Computed values

Bi12O20Ru (I23) was studied in r²SCAN, where its electron density of states mass equals 2.7 m_e, its effective density of conduction states at 300 K equals 1.1e+20 per cm³, its distance to the next conduction band equals 0.00 eV, its hole mass equals 7.7 m_e, its hole density of states mass equals 11 m_e and its effective density of valence states at 300 K equals 9.5e+20 per cm³.
Mg30O32SrZn (P4/mmm) was studied in r²SCAN, where its mean Bader basin volume (Sr) equals 13.1 Å³, its mean Bader basin volume (Mg) equals 4.5 Å³, its mean Bader basin volume (Zn) equals 8.4 Å³ and its mean Bader basin volume (O) equals 14.3 Å³.
Tm2Ni3Si5 (Ibam) was studied in r²SCAN, where its mean Bader charge (Tm) equals 1.62 e, its mean Bader charge (Ni) equals -0.87 e and its mean Bader charge (Si) equals -0.13 e.
Within r²SCAN, Ba4Mg3 (I4/mmm) (remark: metallic, and in good metals electrons carry most of the heat) is found to have a bulk over shear modulus of 1.66, a longitudinal sound speed of 2.70 km/s, a transverse sound speed of 1.56 km/s, a mean sound speed of 1.73 km/s, a Debye temperature of 144 K and a minimum lattice thermal conductivity of 0.25 W/(m K).
Within r2SCAN+rVV10, La4NSe2S (P2/m) is found to have an interband ε2 (0.5 eV) of 39, an interband ε2 (0.75 eV) of 41, an interband ε2 (1 eV) of 22, an interband ε2 (1.25 eV) of 12, an interband ε2 (1.5 eV) of 6.0 and an interband ε2 (2 eV) of 2.0.
HfZrSb (Pnma) was studied in r²SCAN, where its field gradient Vzz (Hf) equals 9.56 ×10²¹ V/m², its field gradient's asymmetry (Hf) equals 0.57, its quadrupole coupling size (Hf) equals 779 MHz, its highest NQR line (Hf) equals 161 MHz, its field gradient Vzz (Zr) equals 3.42 ×10²¹ V/m² and its field gradient's asymmetry (Zr) equals 0.89.
Hf2GaSi (P21/m) was studied in r²SCAN, where its mean interband ε2 from 800 to 2500 nm equals 20.
Within r2SCAN+rVV10, C22H22CoN8O6S2 (P-1) is found to have an energy above hull of 222 meV/atom, a cohesive energy of 4.95 eV/atom and a density of 1.66 g/cm³.